Formula	Space group	Case	Theory	Remark	Site energy (0.9 Å from the fault's middle towards the cation face, in hexagonal stacking) [eV]	Site energy (1.6 Å from the fault's middle towards the anion face, in cubic stacking) [eV]	Site energy (4.1 Å from the fault's middle towards the anion face, in cubic stacking) [eV]
SiC	P63mc	As on C's site at the quadruple Shockley stacking fault (4,4) on (0001), 4H polytype, Zhdanov numbers counted towards the Si face, charge +1, relative to its cubic site in the bulk on the polar fault's lower-energy side	HSE06 on r2SCAN geometries (VASP)	not checked against measurements; uncertain by about 0.01 eV from the potential step across the fault	0.138	0.173	0.106